{"compound": "a-SiBCN (8 at.% H, Si28B24N54C8H10 supercell)", "system": "reaction B-N + HF → B-F + H-N of one molecule with one B-N bond, at one 1.51 Å bond picked as typical, with the attacked B bonded to 2 N and 1 C, and the leaving N to 1 B and 2 Si at angles of 124° and 140° to the bond, in the product", "method": "r²SCAN+rVV10", "remark": "the glass is a bond-switching model; the attacked bond doesn't fully break", "distance from the attacked B to the leaving N [Å]": 1.76, "distance from the attacked B to the molecule's F [Å]": 1.43, "distance from the molecule's F to the transferred H [Å]": 2.46, "distance from the leaving N to the transferred H [Å]": 1.03}
{"compound": "amorphous sp²-bonded BN", "system": "reaction B-N + H2 → B-H + H-N of one molecule with one B-N bond, at one 1.46 Å bond picked as typical, with the attacked B bonded to 3 N, and the leaving N to 3 B at angles of 119° and 129° to the bond, with the molecule beside it, before it reacts", "method": "r²SCAN+rVV10", "remark": "the glass is a bond-switching model", "distance from the attacked B to the leaving N [Å]": 1.46, "distance from the attacked B to the molecule's attacking H [Å]": 3.23, "distance from the molecule's attacking H to the transferred H [Å]": 0.75, "distance from the leaving N to the transferred H [Å]": 3.18}